Simulation summary

- Mg4ScHf3N8 (P-4m2): DFT (r2SCAN) theoretical band gap 0.00 eV
- Al$_{4}$C$_{36}$Si$_{33}$ (P3m1): DFT (r2SCAN) shear modulus 187 GPa, Young's modulus 437 GPa
- B$_{8}$Nb$_{7}$Ru$_{6}$ (P6/m): DFT (r2SCAN) net magnetization 0.00 μB/atom
- Sb$_{2}$SiTe$_{4}$ (R$\bar{3}$m): rev-vdW-DF2 net magnetization 0.00 μB/atom
- Al$_{5}$Ba$_{2}$LiMg$_{2}$N$_{8}$ (P$\bar{1}$): hybrid DFT (HSE06) theoretical E$_{g}$^SOC 3.56 eV, ρ 4.30 g/cc, E$_{hull}$ (compound itself excluded from the hull) 8 meV/atom
- MoReB4 (P-6m2): DFT (r2SCAN) ρ 9.71 g/cc, E$_{hull}$ (compound itself excluded from the hull) 57 meV/atom, cohesive energy of the solid 6.72 eV atom⁻¹, electronic density of states at the Fermi level N(E$_{F}$) 0.28 per eV per atom
- C$_{2}$N$_{4}$Th (R$\bar{3}$): hybrid DFT (HSE06) theoretical band gap 4.59 eV
- InMgS$_{4}$Sc (Imma): r²SCAN+rVV10 net magnetization 0.00 μB/atom
- Ni$_{2}$PbV (P4/nmm): DFT (r2SCAN) V/N 16.5 Å³ per atom
- MgGaAlTe2Se2 (C2): r²SCAN+rVV10 bulk modulus K 36 GPa
- F$_{5}$GaV (C2/c): r²SCAN+U V/N 12.3 Å³ per atom
- (102)-oriented Au$_{3}$Ba$_{10}$I$_{17}$ surface (P2$_{1}$/m): r²SCAN+rVV10 surface energy 0.34 J/m^2
- GeSi$_{9}$ (I$\bar{4}$), start: r²SCAN: GW (G0W0 from r²SCAN) theoretical band gap 1.27 eV
- CeGd3O6 (Ia-3): DFT (r2SCAN) formation energy -3.71 eV atom⁻¹
- AgH$_{2}$O$_{4}$Sb (C2/m): rev-vdW-DF2 net magnetization 0.00 μB/atom
- N$_{2}$NaNb (C2/c): DFT (r2SCAN) shear modulus 74 GPa, Young's modulus 181 GPa